Calculated properties

1. Co2InNi2ScSn2 [P-4m2, No. 115], (113) face: r2SCAN surface energy 1.12 J/m²
2. Ga16MoO48Si15 [P312, No. 149], (111) face: r2SCAN surface energy 1.14 J/m²